crystal  system  functional  remark  result
interstitial Ga atom in the vicinity of the a-Al2O3/a-InGa3Zn2O8 interface  1.3 Å into the amorphous InGa3Zn2O8 from interface 1, bonded to 4 O at charge +3, bonded to 1 Ga + 3 O at charge +1, Fermi level at the VBM of amorphous InGa3Zn2O8, against α-Ga  DFT (r2SCAN)  one site in one model; includes a wider rearrangement of the stack; the defect moves or rebonds away from this site; not converged with the cell's size; an unsure charge correction; not checked against measurements  E_f (q = +3) -6.81 eV; E_f (q = +2) -3.26 eV; E_f (q = +1) -1.84 eV
Cl at an interstitial site in amorphous In-Ga-Zn oxide (In:Ga:Zn = 4:1:1 at. ratio)  at a site where it rests at charge -1 as a chloride ion, with Cl bonded to Zn at 2.40 Å, In at 2.55 Å, In at 2.78 Å, In at 2.98 Å, Fermi level at the conduction band minimum, against ½Cl2  DFT (r2SCAN)  a learned potential made the glass; not checked against measurements; one site in one model; includes a lasting rearrangement of the glass  E_f (q = -1) -0.44 eV
H interstitial near the a-SiO2/β-Ga2O3(010) interface  5.3 Å into the β-Ga2O3 from interface 2, bonded to 1 O at charge +1, bonded to 1 O at charge -1, Fermi level at the VBM of β-Ga2O3, against H2 molecules  hybrid DFT (HSE06)  one site in one model; the H stays a proton, with its electrons on the stack's own atoms; not checked against measurements  E_f (q = -1) 5.36 eV
AlI2 adsorbed on η2-CuAl(001) terminated by Al and Cu (axes b < c < a)  -  RPBE//rev-vdW-DF2  the same calculation in rev-vdW-DF2 missed its lab check; some starts fell apart, so it may be short-lived  formation energy E_f with respect to solid aluminum and gaseous HI and H2 -2.59 eV